Simulation summary

At the BEEF-vdW level, Y4Lu4C3N (space group C2/m) (remark: doubtful: it includes the strain energy of another functional's geometry) shows a ΔHf of -0.55 eV per atom. According to r²SCAN, CaIr2In7 (space group I4/mmm) has a ΔHf of -0.35 eV per atom. According to r²SCAN, Al3B4N6As (space group R3m) has a ΔHf of -0.81 eV per atom. According to r2SCAN+SOC, Y4AlSe2 (space group Cmcm) (remark: doubtful: it includes the strain energy of another functional's geometry) has a ΔHf of -1.31 eV per atom. At the PET-MAD-S 1.6 (machine-learned potential) level, Ba2SrCaS4 (space group P2/m) shows a ΔHf of -2.46 eV per atom. According to PBEsol, MgTm (space group Pm-3m) has a ΔHf of -0.09 eV per atom. According to BEEF-vdW, Ta5Nb2N7 (space group P-6m2) has a ΔHf of -1.08 eV per atom. According to PBEsol, Zr5ZnPb3 (space group P63/mcm) has a ΔHf of -0.43 eV per atom. At the HSE06 level, Fe4Zn3 (space group I4/mmm) (remark: doubtful: it includes the strain energy of another functional's geometry) shows a ΔHf of 0.13 eV per atom. At the r²SCAN level, an ultrathin sheet of MnSnSe4 (space group C2/m) (number of layers: 1) (remark: doubtful: it includes the strain energy of another functional's geometry) shows a ΔHf of -0.50 eV per atom. According to vdW-DF-cx, W2Mo3S10 (space group Cm) (remark: doubtful: it includes the strain energy of another functional's geometry) has a ΔHf of -1.08 eV per atom. According to r²SCAN, MgCdAgInS4 (space group Cm) has a ΔHf of -0.88 eV per atom. At the optB88-vdW level, In4Ga4P7As (space group Cm) (remark: doubtful: it includes the strain energy of another functional's geometry) shows a ΔHf of -0.27 eV per atom. At the r2SCAN-L level, BaPdZn2 (space group Cmcm) (remark: doubtful: it includes the strain energy of another functional's geometry) shows a ΔHf of -0.46 eV per atom. At the PET-OMat-S (machine-learned potential) level, Ta4VCrFe2 (space group P4/mmm) shows a ΔHf of -0.12 eV per atom. At the HSE06 level, SrAgAl2Si (space group Imm2) (remark: doubtful: it includes the strain energy of another functional's geometry) shows a ΔHf of -0.32 eV per atom. According to r²SCAN, Ir4Sb3AsTe4 (space group P1) (remark: doubtful: two programs disagree under PBEsol) has a ΔHf of -0.49 eV per atom. At the WC level, La3PAs2 (space group Immm) (remark: doubtful: it includes the strain energy of another functional's geometry) shows a ΔHf of -1.57 eV per atom. At the PBEsol level, TaCo (space group P63/mmc) shows a ΔHf of -0.25 eV per atom. According to BEEF-vdW, Pd2Au3CuSn6 (space group P-3m1) (remark: doubtful: it includes the strain energy of another functional's geometry) has a ΔHf of -0.20 eV per atom. According to r²SCAN, an ultrathin sheet of CoSeBr (space group Pmmn) (number of layers: 1) (remark: doubtful: it includes the strain energy of another functional's geometry) has a ΔHf of -0.46 eV per atom. According to PBEsol, LuScC3N6 (space group R3) has a ΔHf of -0.79 eV per atom. According to LDA, YSeF (space group P4/nmm) (remark: doubtful: it includes the strain energy of another functional's geometry) has a ΔHf of -3.07 eV per atom. According to HSE06, BeAs2 (space group C2/c) (remark: doubtful: it includes the strain energy of another functional's geometry) has a ΔHf of -0.27 eV per atom.